{"formula": "Ag2SiTe3", "sg": "Cmc2_1", "xc": "PBEsol", "E_form [eV atom⁻¹]": -0.02}
{"formula": "Ga2PSb", "sg": "P3m1", "xc": "SCAN+rVV10", "remark": "doubtful: it includes the strain energy of another functional's geometry", "E_form [eV atom⁻¹]": -0.19}
{"formula": "monoclinic V6C5", "sg": "C2/m", "xc": "r²SCAN", "E_form [eV atom⁻¹]": -0.71}
{"formula": "CdTl2Se2", "sg": "Pbam", "xc": "HSE06", "E_form [eV atom⁻¹]": -0.37}
{"formula": "SrSbAsO6", "sg": "P312", "xc": "r²SCAN", "E_form [eV atom⁻¹]": -1.99}
{"formula": "HgZn3Pd4La2", "sg": "C222", "xc": "MACE-MPA-0 (machine-learned potential)", "E_form [eV atom⁻¹]": -0.60}
{"formula": "AlSr2Te4", "sg": "P2_1/m", "xc": "TM", "remark": "doubtful: it includes the strain energy of another functional's geometry", "E_form [eV atom⁻¹]": -1.15}
{"formula": "SnGe", "sg": "P6_3/mmc", "xc": "OFR2", "remark": "doubtful: it includes the strain energy of another functional's geometry", "E_form [eV atom⁻¹]": 0.03}
{"formula": "Sn3Ge2", "sg": "Cm", "xc": "r²SCAN", "E_form [eV atom⁻¹]": 0.24}
{"formula": "Hf4Zr2SeS", "sg": "Amm2", "xc": "r2SCAN+SOC", "E_form [eV atom⁻¹]": -0.77}
{"formula": "SnInCu2", "sg": "Pmmn", "xc": "SevenNet-l3i5 (machine-learned potential)", "E_form [eV atom⁻¹]": 0.01}
{"formula": "MgNaSb", "sg": "P4/nmm", "xc": "PBEsol", "E_form [eV atom⁻¹]": -0.51}
{"formula": "Mg4Pd3Au", "sg": "R-3m", "xc": "r²SCAN", "E_form [eV atom⁻¹]": -0.69}
{"formula": "Ni5PdPt2", "sg": "R3m", "xc": "TM", "remark": "doubtful: it includes the strain energy of another functional's geometry", "E_form [eV atom⁻¹]": 0.02}
{"formula": "Ni2PtPdSi4", "sg": "Pm", "xc": "SevenNet-0 (machine-learned potential)", "E_form [eV atom⁻¹]": -0.56}
{"formula": "CuRb4CsSb2", "sg": "R-3m", "xc": "SevenNet-0 (machine-learned potential)", "E_form [eV atom⁻¹]": -0.32}